DFT results

With HSE06@PBE, we obtain for InSbSe₂Te [R3m, rhombohedral] (+2% biaxial strain parallel to (0001), zero out-of-plane strain) (remark: doubtful: the step to a band edge, which was taken from another method's bands, may not hold here) a theoretical smallest direct gap of 0.618 eV.

With r2SCAN0, we obtain for ordered Sc₀.₅In₀.₅N [P4/mmm, tetragonal] (uniaxially strained by +0.5% along [110]) a theoretical smallest direct gap of 2.967 eV.

Calculations on ordered GaSe₀.₂₅S₀.₇₅ [P3m1, trigonal] with GW (G0W0@PBE) yield a theoretical smallest direct gap of 2.442 eV.

With GFN1-xTB (tight binding), we obtain for ordered MoS₁.₇₅Se₀.₂₅ [Pm, monoclinic] (remark: doubtful: it relaxed to a cell whose proportions differ from the given one's by over 8%) a theoretical smallest direct gap of 1.109 eV.